formula & space group & case & method & remark & result \\
\hline
antimonselite (Sb$_2$Se$_3$) & - & Ag substitutional on Sb, Wyckoff position 4c, coordinated by 6 Se at an average distance of 2.95 Å & r2SCAN+rVV10 & a lower state may be missing; the spin is unsure & unpaired electron count at charge 0 0.0; unpaired electron count at charge -1 1; unpaired electron count at charge -2 0.0; m$_{loc}$(Ag), q = -1, PAW-sphere projection 0.14 Bohr magnetons \\
InAl7N8 & Cm & Pt on Al's site, an ordered alloy, on the 2a site with 4 N neighbours at a mean 1.91 Å & r2SCAN meta-GGA & the spin is unsure & unpaired electron count at charge +2 1; unpaired electron count at charge +1 2; unpaired electron count at charge 0 3; unpaired electron count at charge -2 1; unpaired electron count at charge -3 0.0; m$_{loc}$(Pt), q = +2, PAW-sphere projection 0.42 Bohr magnetons \\
rhombohedral LaAlO$_3$ & #167 & Ta in an interstitial position & r2SCAN meta-GGA & the spin is unsure; a lower state may be missing & unpaired electron count at charge +3 0.0; unpaired electron count at charge +2 1; unpaired electron count at charge +1 2; unpaired electron count at charge 0 1; unpaired electron count at charge -1 0.0 \\
CuAu-ordered GaAlAs2 & P-4m2 & interstitial Pd, an ordered alloy & r2SCAN meta-GGA & the spin is unsure; a lower state may be missing & unpaired electron count at charge +1 1; unpaired electron count at charge 0 0.0; m$_{loc}$(Pd), q = +1, PAW-sphere projection 0.32 Bohr magnetons \\
ordered AlSb$_{0.5}$As$_{0.5}$ & #115 & Ru in an interstitial position, ordered alloy & r2SCAN+rVV10 & the spin is unsure; a lower state may be missing & unpaired electron count at charge +2 0.0; unpaired electron count at charge +1 1; unpaired electron count at charge 0 2; m$_{loc}$(Ru), q = +1, PAW-sphere projection 0.82 Bohr magnetons; m$_{loc}$(Ru), q = 0, PAW-sphere projection 1.48 Bohr magnetons \\
1T-HfS$_2$ & #164 & Co substitutional on Hf & r2SCAN+rVV10 & - & unpaired electron count at charge 0 1; unpaired electron count at charge -1 0.0; m$_{loc}$(Co), q = 0, PAW-sphere projection 1.19 Bohr magnetons \\
ordered Ga$_{0.25}$Al$_{0.75}$P & #215 & O substitutional on P, ordered alloy & r2SCAN meta-GGA & - & unpaired electron count at charge +1 0.0; unpaired electron count at charge 0 1; unpaired electron count at charge -1 0.0 \\
HfSiO4 & I41/amd & Cd on Si's site & r2SCAN meta-GGA & - & unpaired electron count at charge +2 0.0; unpaired electron count at charge +1 1; unpaired electron count at charge -1 1; unpaired electron count at charge -2 0.0; unpaired electron count at charge -4 0.0; m$_{loc}$(Cd), q = +1, PAW-sphere projection 0.00 Bohr magnetons \\
ordered Ga$_{0.5}$Al$_{0.5}$Sb & #115 & W substitutional on Ga, ordered alloy & r2SCAN+rVV10 & the spin is unsure & unpaired electron count at charge +1 2; m$_{loc}$(W), q = +1, PAW-sphere projection 1.73 Bohr magnetons \\
normal spinel MgAl$_2$O$_4$ & - & Pt in an interstitial position & r2SCAN meta-GGA & the spin is unsure; a lower state may be missing; the guest may have taken a host atom's site & unpaired electron count at charge +4 0.0; unpaired electron count at charge -2 0.0 \\
C1 N4 Si2 & #41 & Ni in an interstitial position & r2SCAN meta-GGA & a lower state may be missing & unpaired electron count at charge +2 2; unpaired electron count at charge +1 1; unpaired electron count at charge 0 0.0; unpaired electron count at charge -1 1; unpaired electron count at charge -2 0.0; unpaired electron count at charge -3 1 \\
ordered inverse spinel Zn$_2$SnO$_4$ & #91 & K substitutional on Zn, Wyckoff position 4c, coordinated by 4 O at an average distance of 1.99 Å & r2SCAN meta-GGA & - & unpaired electron count at charge 0 1; unpaired electron count at charge -1 0.0 \\
ordered AlSb$_{0.125}$As$_{0.875}$ & #216 & Mn substitutional on Al, ordered alloy, 16e site, 3 As + 1 Sb neighbours at a mean 2.49 Å & r2SCAN meta-GGA & - & unpaired electron count at charge 0 4; unpaired electron count at charge -1 5; m$_{loc}$(Mn), q = 0, PAW-sphere projection 4.01 Bohr magnetons; m$_{loc}$(Mn), q = -1, PAW-sphere projection 4.22 Bohr magnetons \\
YAG (Y$_3$Al$_5$O$_{12}$) & #230 & Ce substitutional on Al, substitutional site 16a, coordination number 6 with O ligands, mean bond length at the site 1.92 Å & r2SCAN meta-GGA & - & unpaired electron count at charge +1 0.0; unpaired electron count at charge 0 1; m$_{loc}$(Ce), q = 0, PAW-sphere projection 0.90 Bohr magnetons \\
rhombohedral BaTiO$_3$ & #160 & Li substitutional on Ti & r2SCAN meta-GGA & - & unpaired electron count at charge 0 1; unpaired electron count at charge -1 0.0; unpaired electron count at charge -3 0.0 \\
Al7 B1 N8 & #8 & Ag substitutional on Al, ordered compound, not a random alloy, Wyckoff site 4b, 4 × N at d$_{avg}$ = 1.90 Å & r2SCAN meta-GGA & the spin is unsure & unpaired electron count at charge +3 1; unpaired electron count at charge +2 0.0; unpaired electron count at charge -1 1; unpaired electron count at charge -2 0.0; m$_{loc}$(Ag), q = +3, PAW-sphere projection 0.18 Bohr magnetons \\
sphalerite-type CdTe & - & Sb substitutional on Te & r2SCAN+rVV10 & - & unpaired electron count at charge 0 1; unpaired electron count at charge -1 0.0 \\
wurtzite GaN & #186 & B substitutional on Ga & r2SCAN meta-GGA & - & unpaired electron count at charge +1 1; unpaired electron count at charge 0 0.0 \\
ordered ZnSe$_{0.25}$S$_{0.75}$ & #215 & Li substitutional on Zn, ordered alloy & r2SCAN meta-GGA & - & unpaired electron count at charge 0 1; unpaired electron count at charge -1 0.0 \\
AlSb & F-43m & Re on Al's site & r2SCAN+rVV10 & the spin is unsure & unpaired electron count at charge +2 2; unpaired electron count at charge 0 0.0; unpaired electron count at charge -1 1; m$_{loc}$(Re), q = +2, PAW-sphere projection 1.65 Bohr magnetons; m$_{loc}$(Re), q = -1, PAW-sphere projection 0.56 Bohr magnetons \\
luzonite-type Ga$_{0.75}$Al$_{0.25}$As & - & Au substitutional on Ga, ordered alloy & r2SCAN meta-GGA & the spin is unsure & unpaired electron count at charge -1 1; unpaired electron count at charge -2 0.0; m$_{loc}$(Au), q = -1, PAW-sphere projection 0.18 Bohr magnetons \\
rhombohedral YOF & - & Sr substitutional on Y & r2SCAN meta-GGA & the spin is unsure & unpaired electron count at charge +1 0.0; unpaired electron count at charge 0 1; unpaired electron count at charge -1 0.0 \\
ScAl7N8 & Cm & Nb on Sc's site, an ordered alloy & r2SCAN meta-GGA & the spin is unsure & unpaired electron count at charge +2 0.0; unpaired electron count at charge +1 1; unpaired electron count at charge 0 2; unpaired electron count at charge -1 3; m$_{loc}$(Nb), q = +1, PAW-sphere projection 0.70 Bohr magnetons; m$_{loc}$(Nb), q = 0, PAW-sphere projection 1.33 Bohr magnetons \\
rhombohedral Bi2Se3 & R-3m & Sn on Se's site, on the 6c site with 3 Bi neighbours at a mean 2.85 Å & r2SCAN+rVV10 & - & unpaired electron count at charge +4 0.0; unpaired electron count at charge +3 1; unpaired electron count at charge 0 0.0; unpaired electron count at charge -1 1 \\